First-principles data

1. SnZnTe2 (space group #166), at 1 GPa: RPBE cell volume per atom 28 Å^3/atom
2. Ge3Si3N8 (space group #146), under biaxial strain of -1% in the (0001) plane: GGA-PBE average electron effective mass 0.35 m0
3. MoRuN2 (space group #194): r²SCAN D(E) averaged from about 0.2 eV below to about 0.2 eV above EF 0.714 states/eV per atom
4. ScGaAl2N4 (space group P4mm), -3% uniaxial strain along [100]: WC theoretical bandgap energy 0.5 eV